r2SCAN gives tetragonal YRh2Si2 in I4/mmm an unscreened Drude plasma energy of 4.32 eV, a smallest principal Drude plasma energy ħω_p of 3.72 eV, a localized surface plasmon resonance quality factor −ε1/ε2 at 633 nm of 0.15, an αs (opaque sample) of 42 %, a VLT (10 nm film) of 30 % and a mean interband ε″ (800–2500 nm) of 32.

r2SCAN shifted to the HSE06 gap gives orthorhombic CsBeCrS3 in Cmcm a real part of the refractive index for E ∥ a at 589 nm of 2.67, a real part of the refractive index for E ∥ b at 589 nm of 2.35 and a refractive index for 589 nm light polarised parallel to the c-axis of 2.78.